DFT results

compound & case & method & remark & reaction energy ΔE$_{r}$ per molecule inserted into the monolayer (from 2.59 to 3.24 molecules/nm², negative if downhill) [eV] \\
\hline
bare AlN(10-10) & ordered monolayer of the phosphonic acid C6H7O3P (R-PO(OH)2 → RPO3H* + H*, R = phenyl, H* on a surface anion) & r2SCAN+rVV10 on rev-vdW-DF2 geometries & not checked against measurements; a small difference, which magnifies errors; at one density or more, protons moved, so the layer isn't quite the equation's product & -7.8 \\